[transition-state theory on r2SCAN+rVV10 (no better than guessing on published processes)] bare W(110) versus amorphous Si3N4 with 4.3 NH2 and 4.3 NH per nm², initial uptake of bis(tert-butylimido)bis(dimethylamido)molybdenum after the inhibitor 3-hexyne (100 Pa; a full layer wherever it stays), precursor at 10 Pa (remark: this method missed its lab check on sticking probabilities; first steps on ideal surfaces, not a film's selectivity; one patch of a glass that a learned potential made; the limits are for a further step that takes 1 s or no time; the slab has a lower form; this approach missed its lab check on selectivity; uptake on W(110) is rough): lower bound on log10 of the ratio of uptake rates, W(110) to Si3N4, at 150 °C = -46.0, lower bound on log10 of the ratio of uptake rates, W(110) to Si3N4, at 250 °C = -40.0, lower bound on log10 of the ratio of uptake rates, W(110) to Si3N4, at 350 °C = -35.9, upper limit of log10(R_W(110)/R_Si3N4) for uptake at 150 °C = -44.0, upper limit of log10(R_W(110)/R_Si3N4) for uptake at 250 °C = -35.9, upper limit of log10(R_W(110)/R_Si3N4) for uptake at 350 °C = -30.4